Simulation summary

crystal  case  method  remark  ΔE for host + Mg(s) → host with Mg replacing one Ni + Ni(s, ferromagnetic) [eV]  energy of segregation from the corresponding site 5.0 Å deep to this site (negative if favorable) [eV]
one magnesium atom incorporated on the nickel sublattice of NiSi at 0.1 Å below the Ni/Si-terminated (010) face  c > a > b cell setting  BEEF-vdW on rescaled rev-vdW-DF2 geometries  the same calculation in rev-vdW-DF2 missed its lab check on pure metals; metastable, as a structure with a displaced host atom lies lower  0.19  -2.26